{"compound": "MgO", "space_group": "Fm-3m", "system": "N on O's site next to a vacancy of Mg, charge -2, spin 1/2, about C4v symmetry, nucleus: O with 6 Mg at 2.07 to 2.13 Å, 3.01 Å from the atom with the most spin, mean of 4 alike", "method": "hybrid DFT (HSE06)", "isotropic hyperfine interaction with the oxygen-17 nucleus [MHz]": 1.82, "¹⁷O anisotropic hfi parameter (A∥ − a)/2 [MHz]": -0.16, "eQV_zz/h at the ¹⁷O nucleus [MHz]": 0.34, "asymmetry parameter η": 0.05, "site spin magnetisation (Voronoi-cell integration) [electrons]": -0.001, "integrated p spin density inside the atomic PAW sphere [electrons]": -0.001}
{"compound": "two-atom system of uncharged O and Ca in free space", "system": "unrestricted formalism, lowest electronic state obtained", "method": "scalar-relativistic Hartree-Fock", "remark": "unlike r2SCAN's", "net number of unpaired spins at a separation of 0.125 Å": 2, "net number of unpaired spins at a separation of 0.15 Å": 2, "net number of unpaired spins at a separation of 0.2 Å": 2, "net number of unpaired spins at a separation of 0.25 Å": 2, "net number of unpaired spins at a separation of 0.3 Å": 2, "net number of unpaired spins at a separation of 0.35 Å": 2}
{"compound": "Si0.5Ge0.5(100)-(2×1), with one H on each dimer atom", "system": "etch step (*Si)2Ge(OH)2 + H2O(g) + H2O(g) → (*Si)Ge(OH)3 + *SiH + H2O(g) (H2O breaking the Ge-Si back bond, with a second H2O as the proton's relay; once the site has reacted with 1 H2O), at the Ge that starts bonded to O at 1.79, O at 1.81, Si at 2.40 and Si at 2.41 Å, whose 2.40 Å bond breaks, 1.22 nm² cell", "method": "rev-vdW-DF2//r²SCAN+rVV10", "remark": "not checked against measurements; one random arrangement of the alloy", "total binding energy of the two coadsorbed reactants relative to the free molecules and surface (negative if bound) [eV]": -1.06, "overall reaction energy (isolated reactants to isolated products) [eV]": 0.14, "rxn energy (sep. reactants → sep. products, best site found) [eV]": 0.02, "energy of the adsorbed products relative to the separated reactants [eV]": -0.31, "energy required to desorb the volatile reaction product [eV]": 0.45}
{"compound": "amorphous HfO2 surface bearing 6.7 OH groups per nm²", "system": "tetrakis(dimethylamido)hafnium adsorbed on a full inhibitor layer of 2,2,6,6-tetramethyl-3,5-heptanedione (enol) (bound by Hthd + OH* → C11H19O2* + H2O; 1.7 per nm²), 1.19 nm² supercell", "method": "ωB97M-V//r²SCAN+rVV10", "remark": "not checked against measurements; one patch of a glass that a learned potential made", "energy change on adsorption of the intact molecule (negative if bound) [eV]": -0.76}
{"compound": "the reaction Al(N(CH3)2)F2* → Al(N(CH3)2)F* + F* on Al/Ir-terminated IrAl(110)", "method": "harmonic transition-state theory on optB88-vdW//rev-vdW-DF2", "remark": "the same calculation in rev-vdW-DF2 missed its lab check on barriers", "base-10 logarithm of the forward reaction rate constant in s⁻¹ at 200 °C": 3.6, "base-10 logarithm of the forward reaction rate constant in s⁻¹ at 300 °C": 5.3, "base-10 logarithm of the forward reaction rate constant in s⁻¹ at 400 °C": 6.5, "300 °C reverse rate constant per site at unit coverages, log10(k/s⁻¹)": 10.8, "base-10 logarithm of the reactive sticking coefficient at 300 °C": 0.0}
{"compound": "rutile titanium dioxide", "system": "Sr_Ti", "method": "DD-RSH-CAM", "zero-phonon transition energy for electron capture by the q = -1 defect [eV]": 3.07, "relaxation energy E_rel (electron capture, initial charge -1) [eV]": 1.45, "mean phonon energy ħω for electron capture at q = -1 [meV]": 61, "S (Huang–Rhys, lower bound) for e⁻ capture at q = -1": 23.6, "classical energy barrier to non-radiative electron capture by the defect in charge state -1 [eV]": 0.45, "emission maximum assuming radiative electron capture by a center of charge -1 [eV]": 1.62}
{"compound": "two-atom system of uncharged Se and Au in free space", "system": "minimum-energy electronic state among those found", "method": "scalar-relativistic r²SCAN", "energy of the next electron configuration found above the lowest at 0.35 Å separation [eV]": 0.76, "energy of the next electron configuration found above the lowest at 0.4 Å separation [eV]": 0.51, "energy of the next electron configuration found above the lowest at 1 Å separation [eV]": 0.22}
{"compound": "polar orthorhombic (Pca21) HfO2 with Ce on 6.25% of the cation sites", "system": "unstressed, one Hf30Ce2O64 special quasi-random structure, single-domain, long axis labelled 1, positive 3 along the polarization relative to the fluorite parent phase", "method": "DFT (r2SCAN)", "remark": "not checked against measurements", "elastic stiffness constant C11 [GPa]": 370, "elastic stiffness constant C22 [GPa]": 406, "elastic stiffness constant C33 [GPa]": 399, "elastic stiffness constant C23 [GPa]": 135, "elastic stiffness constant C13 [GPa]": 111, "elastic stiffness constant C12 [GPa]": 146}